First-principles data

| Formula | Symmetry | System | Theory | Remark | Result |
|---|---|---|---|---|---|
| Pt3IrAl4 | R3 | +2% uniaxial strain along [0001], other dimensions held | r2SCAN+rVV10 | - | mean density of states in a window of roughly ±0.2 eV centred on EF 0.447 states/eV per atom; energy difference ΔE with respect to the unstrained lattice 5.421 meV atom⁻¹; applied uniaxial stress (σ > 0 for tension) 5.917 GPa |
| NbTiN2 | P4/mmm | - | r2SCAN | - | mean density of states in a window of roughly ±0.2 eV centred on EF 0.470 states/eV per atom; ⟨vF⟩ 7.773 10⁵ m/s; Voigt–Reuss–Hill shear modulus 163.5 GPa; Young's modulus E in the Hill approximation 417.0 GPa; C11 510.2 GPa; C12 259.6 GPa |
| Mo₂NbS₃Se₃ | P3m1, No. 156 | - | LDA | - | mean density of states in a window of roughly ±0.2 eV centred on EF 0.287 states/eV per atom |
| AuCuSn | I4/mmm | - | PBE | - | mean density of states in a window of roughly ±0.2 eV centred on EF 0.310 states/eV per atom |
| HfTi3CN | Amm2 | -3% uniaxial strain along [100] | r2SCAN+rVV10 | - | mean density of states in a window of roughly ±0.2 eV centred on EF 0.498 states/eV per atom |
| CuCs₂SbBr₆ | P4/mmm, No. 123 | - | revPBE | doubtful | mean density of states in a window of roughly ±0.2 eV centred on EF 0.184 states/eV per atom |
| PtFeSi₄ | R3̄m, No. 166 | lattice fixed to that of FeNiSi₄ | PBE | - | mean density of states in a window of roughly ±0.2 eV centred on EF 0.388 states/eV per atom |
| Al₂Ta | Fm3̄m, No. 225 | - | PW91 | - | mean density of states in a window of roughly ±0.2 eV centred on EF 1.071 states/eV per atom; ⟨vF⟩ 3.566 10⁵ m/s |